* C<sub>16</sub>H<sub>20</sub>B<sub>2</sub>N<sub>2</sub> in P-1: r2SCAN+D4 bulk modulus 12 GPa
* CrCuPbS<sub>3</sub> in Cmcm: r2SCAN+rVV10 bulk modulus 75 GPa